First-principles data

[PBEsol] CSi3 (space group Pm), In substituting for Si (site 9 of 9), 1 in 18: substitution energy E_sub = 0.6 eV
[PBEsol] MgMn3Te4 (space group P-4m2), neutral Mn vacancy (site 1 of 2), 32-atom cell, from the pure elements: defect formation enthalpy ΔH_f = 1.1 eV
[PBE] (001) FePdSi₂ surface (space group P2₁, monoclinic), 4.7 Å thin film (remark: doubtful): surface formation energy = 1.1 J/m^2
[PBEsol] B2 CoFe (space group Pm-3m), neutral Fe vacancy, 32-atom cell, Fe-rich (remark: doubtful: it includes the strain energy of another functional's geometry): defect formation enthalpy ΔH_f = 2.0 eV